Computed values

Calculations on K-doped SnO (10^17 cm⁻³) grown at 300 °C with an anion share of 1 with VASP (PBEsol with hybrid band edges) yield a log10 of the holes per cm³ of 17.00.
With VASP (PBEsol), we obtain for CuGaSe2 (dopant: P, doping density: 10^16.5/cm³, growth: 350 °C at anion share 1 and Cu share 1) a log10 of the holes per cm³ of 20.65, an acceptor level of 0.0408 eV, a log10 of the compensating charge per cm³ of 16.9 and a supersaturation of 0.0255 eV.
Calculations on CuBr-based alloy (CuI fraction: 30%, dopant: Li, doping level: 10^16/cm³, growth temp.: 100 °C, anion share: 0.7) with VASP (PBEsol with hybrid band edges) yield a log10 of the holes per cm³ of 16.96, an acceptor level of 0.212 eV, a log10 of the compensating charge per cm³ of 16.67 and a supersaturation of -0.412 eV.
With VASP (PBEsol with hybrid band edges), we obtain for Na-doped SnS (10^17 cm⁻³) grown at 300 °C with an anion share of 1 a log10 of the holes per cm³ of 18.30 and a supersaturation of -0.486 eV.
With VASP (PBEsol with hybrid band edges), we obtain for GaP with 30% GaAs, doped with 10^19.22 cm⁻³ Be, grown at 650 °C with anion share 0.57 and 10^−1 bar of hydrogen, annealed at 550 °C a log10 of the holes per cm³ of 19.01, an acceptor level of 0.0335 eV, a log10 of the solubility per cm³ of 18.87 and a supersaturation of 0.0805 eV.
With our DFT code (r2SCAN), we obtain for Ge, doped with 10^19.23 cm⁻³ Ga, grown at 900 °C a log10 of the holes per cm³ of 19.23 and a log10 of the solubility per cm³ of 20.94.
Calculations on germanium with gallium and antimony concentrations of 10^19.92 and 10^16 cm⁻³ respectively, grown at 900 °C under a hydrogen partial pressure of 10^−1 bar and post-annealed at 300 °C with VASP (PBEsol with hybrid band edges) yield a log10 of the holes per cm³ of 19.92, an acceptor level of 0.00817 eV, a log10 of the compensating charge per cm³ of 15.92 and a supersaturation of -0.508 eV.
Calculations on the 4H polytype of SiC containing 10^17 Al dopant atoms/cm³ after 1700 °C growth in a 10^−1 bar hydrogen ambient with anion share 0.5 followed by annealing at 1200 °C with VASP (PBEsol with hybrid band edges) (remark: hydrogen from H2 or its compound with the anion, whichever gives it the lower chemical potential) yield a log10 of the holes per cm³ of 15.26, a log10 of the compensating charge per cm³ of 13.58 and a supersaturation of -1.59 eV.
With VASP (PBEsol with hybrid band edges), we obtain for CuI, doped with 10^16 cm⁻³ Zn, grown at 225 °C with anion share 0.7 a log10 of the holes per cm³ of 18.65.
With VASP (PBEsol), we obtain for Li-doped SnSe (10^19.75 cm⁻³) grown at 500 °C with an anion share of 1 a log10 of the holes per cm³ of 20.16, an acceptor level of 0.00087 eV, a log10 of the solubility per cm³ of 20.44 and a supersaturation of -0.186 eV.
Calculations on Zn-doped GaAs (10^16.8 cm⁻³) grown at 760 °C with an anion share of 0.5 with HSE (33% exact exchange) defect energies in mass action yield a log10 of the holes per cm³ of 16.78, a log10 of the solubility per cm³ of 19.85 and a supersaturation of -1.26 eV.
With VASP (PBEsol with hybrid band edges), we obtain for 4H-SiC, doped with 10^20.55 cm⁻³ Al, grown at 1900 °C with anion share 1 a log10 of the holes per cm³ of 18.05, a log10 of the compensating charge per cm³ of 19 and a supersaturation of 0.404 eV.
With HSE (33% exact exchange) defect energies in mass action, we obtain for Cu-doped ZnTe (10^20.7 cm⁻³) grown at 1000 °C with an anion share of 0.9 a log10 of the holes per cm³ of 20.17, a log10 of the compensating charge per cm³ of 19.42, a log10 of the solubility per cm³ of 20.91 and a supersaturation of -0.0341 eV.
With VASP (PBEsol with hybrid band edges), we obtain for Cd-doped GaSe (10^17.5 cm⁻³) grown at 700 °C with an anion share of 1 a log10 of the holes per cm³ of 16.52, a log10 of the solubility per cm³ of 17.09 and a supersaturation of 0.151 eV.
Calculations on BAs, doped with 10^19 cm⁻³ Be, grown at 900 °C with anion share 1 with VASP (PBEsol) yield a log10 of the holes per cm³ of 19.00, an acceptor level of 0.0454 eV and a supersaturation of -0.384 eV.
Calculations on GaP doped to 10^17.9 cm⁻³ with beryllium, grown at 725 °C in 10^−1.5 bar of hydrogen with the anion chemical potential a fraction 0.5 of the way from the anion-poor to the anion-rich limit, and subsequently annealed at 375 °C with VASP (PBEsol with hybrid band edges) yield a log10 of the holes per cm³ of 17.82, a log10 of the compensating charge per cm³ of 14.88 and a supersaturation of -0.368 eV.
With HSE (25% exact exchange in Si, 33% in Ge) defect energies in mass action, we obtain for gallium-doped silicon grown at 850 °C with a dopant concentration of 10^20.3 cm⁻³ a log10 of the holes per cm³ of 20.30 and a supersaturation of 0.438 eV.
Calculations on P-doped ZnTe (10^17.65 cm⁻³) grown at 450 °C with an anion share of 0.35 with HSE (33% exact exchange) defect energies in mass action yield a log10 of the holes per cm³ of 17.56.
With VASP (PBEsol with hybrid band edges), we obtain for SiGe:B,P (6% Ge, N_B = 10^20.63 cm⁻³, N_P = 10^20.3 cm⁻³, T_growth = 900 °C) a log10 of the holes per cm³ of 20.35, a log10 of the compensating charge per cm³ of 20.17, a log10 of the solubility per cm³ of 18.84 and a supersaturation of 0.574 eV.
With our DFT code (r2SCAN), we obtain for GaAs-based alloy (GaSb fraction: 50%, dopant: Mg, doping level: 10^19.5/cm³, growth temp.: 550 °C, anion share: 0.3) a log10 of the holes per cm³ of 19.50, an acceptor level of 0.0155 eV, a log10 of the compensating charge per cm³ of 14.49 and a supersaturation of 0.131 eV.
Calculations on BAs-based alloy (BP fraction: 15%, dopant: Be, doping level: 10^19/cm³, growth temp.: 800 °C, anion share: 0.5) with VASP (PBEsol) yield a log10 of the holes per cm³ of 19.00, a log10 of the solubility per cm³ of 19.55 and a supersaturation of -0.231 eV.
Calculations on CuInSe2 (dopant: Li, doping density: 10^17.2/cm³, growth: 600 °C at anion share 0.4 and Cu share 0.8) with VASP (PBEsol with hybrid band edges) yield a log10 of the holes per cm³ of 4.294, a log10 of the compensating charge per cm³ of 19.23 and a supersaturation of -0.793 eV.
Calculations on GaSb doped to 10^19.35 cm⁻³ with zinc, grown at 690 °C in 10^−2 bar of hydrogen with the anion chemical potential a fraction 0.72 of the way from the anion-poor to the anion-rich limit, and subsequently annealed at 450 °C with HSE (33% exact exchange) defect energies in mass action yield a log10 of the holes per cm³ of 19.35, a log10 of the compensating charge per cm³ of 15.2 and a supersaturation of -0.633 eV.
Calculations on Ge-doped AlSb (10^19.7 cm⁻³) grown at 900 °C with an anion share of 0 with VASP (PBEsol with hybrid band edges) yield a log10 of the holes per cm³ of 19.37, a log10 of the solubility per cm³ of 20.16 and a supersaturation of -0.117 eV.
Calculations on GaAs, doped with 10^19 cm⁻³ Be and 10^18.5 cm⁻³ Te, grown at 1000 °C with anion share 0.58 with VASP (PBEsol with hybrid band edges) yield a log10 of the holes per cm³ of 18.83, a log10 of the solubility per cm³ of 20.53 and a supersaturation of -0.569 eV.
With our DFT code (r2SCAN), we obtain for MoS2 incorporating 15% MoSe2 and 10^20.5 tantalum atoms per cm³, grown at 850 °C with anion share 0.6 under a hydrogen pressure of 10^−3 bar and subsequently heat-treated at 775 °C (remark: hydrogen from H2 or its compound with the anion, whichever gives it the lower chemical potential) a log10 of the holes per cm³ of 20.50 and a supersaturation of -0.142 eV.
Calculations on Ge–35% Si alloy with gallium doping of 10^19.4 cm⁻³, grown at 850 °C under a hydrogen partial pressure of 10^−1.5 bar and post-annealed at 650 °C with our DFT code (r2SCAN) yield a log10 of the holes per cm³ of 19.40, an acceptor level of 0.0194 eV and a supersaturation of -0.629 eV.
Calculations on 4H-SiC with aluminum and germanium doping concentrations of 10^20.5 and 10^19.8 cm^-3, respectively, grown at 2200 °C and anion share 1 with VASP (PBEsol with hybrid band edges) yield a log10 of the holes per cm³ of 18.25, an acceptor level of 0.354 eV and a supersaturation of 0.116 eV.
With our DFT code (r2SCAN), we obtain for WSe2 doped to 10^20.65 cm⁻³ with niobium, grown at 600 °C in 10^−3.5 bar of hydrogen with the anion chemical potential a fraction 0.6 of the way from the anion-poor to the anion-rich limit, and subsequently annealed at 600 °C a log10 of the holes per cm³ of 20.65, an acceptor level of 0.0823 eV, a log10 of the solubility per cm³ of 20.68 and a supersaturation of -0.0122 eV.
With VASP (PBEsol with hybrid band edges), we obtain for WS2, doped with 10^20.65 cm⁻³ Nb, grown at 1100 °C with anion share 0.8 a log10 of the holes per cm³ of 20.65, an acceptor level of 0.186 eV, a log10 of the solubility per cm³ of 20.50 and a supersaturation of 0.103 eV.
With HSE06 defect energies with mass action, we obtain for WSe2-based alloy (WS2 fraction: 40%, dopant: Nb, doping level: 10^20.7/cm³, growth temp.: 1100 °C, anion share: 0.6) a log10 of the holes per cm³ of 20.70 and a supersaturation of -0.102 eV.
With VASP (PBEsol with hybrid band edges), we obtain for Be-doped BP (10^19 cm⁻³) grown at 1100 °C with an anion share of 0.5 a log10 of the holes per cm³ of 18.76, a log10 of the compensating charge per cm³ of 14.72, a log10 of the solubility per cm³ of 18.90 and a supersaturation of 0.0536 eV.